{"compound": "B(CH3)3 + CH3SH → B(CH3)2(SCH3) + CH4 (gas-phase protonolysis)", "method": "transition-state theory with Eckart tunneling on PBE0-D3(BJ)//ωB97X-D3(BJ)", "remark": "the same calculation in ωB97M-V missed its lab check on rates", "log₁₀ of the rate coefficient in cm³ molecule⁻¹ s⁻¹ at 100 °C in the high-pressure limit": -24.5, "log₁₀ of the rate coefficient in cm³ molecule⁻¹ s⁻¹ at 200 °C in the high-pressure limit": -22.5, "log₁₀ of the rate coefficient in cm³ molecule⁻¹ s⁻¹ at 300 °C in the high-pressure limit": -21.0, "log₁₀ of the rate coefficient in cm³ molecule⁻¹ s⁻¹ at 400 °C in the high-pressure limit": -20.0}
{"compound": "a Ge vacancy near the interface of pseudomorphic Si on Si0.75Ge0.25(001)", "system": "7.5 Å into the Si0.75Ge0.25 from interface 1, at a site bonded to 2 Ge + 2 Si", "method": "TASK", "remark": "one site in one model; includes a wider rearrangement of the stack; the same calculation in HSE06 missed its lab check", "ε(0/-1) − E_VBM, Si0.75Ge0.25 [eV]": 0.37}